Computed values

* AlAs, Ta(Al) defect, defects of charge +2 at 1 × 10²⁰ cm⁻³, no scattering by free electrons or holes: HSE06 (partly with r²SCAN force constants) + T-matrix and Boltzmann transport (remark: the same calculation in r2SCAN missed its lab check on dopants that give free carriers; the defect's scattering is probably a little low; from a small supercell, whose images affect the defect strongly) mean phonon-defect scattering rate (0.5 THz) 0.11 ns⁻¹, mean phonon-defect scattering rate (1 THz) 2.5 ns⁻¹, mean phonon-defect scattering rate (1.5 THz) 34 ns⁻¹, mean phonon-defect scattering rate (2 THz) 210 ns⁻¹, mean phonon-defect scattering rate (3 THz) 89 ns⁻¹, mean phonon-defect scattering rate (4 THz) 84 ns⁻¹
* amorphous 3:2:1 indium-gallium-zinc oxide, O atom (bonded to 3 In; 1.79 Å from the defect) at an O vacancy (charge +2; the missing O was bonded to 4 In; nearest metals In at 2.2 Å, In at 2.4 Å, In at 2.5 Å, In at 2.5 Å and In at 3.0 Å): r²SCAN (remark: not checked against measurements; a learned potential made the glass; without the cell's charged background, about 0.2 eV higher per unit of positive charge; with the core hole its sign may differ) initial-state O 1s binding-energy shift (relative to its element's mean in the defect-free film) 0.17 eV, initial-state O 1s binding-energy shift (relative to the same atom without the defect) 0.20 eV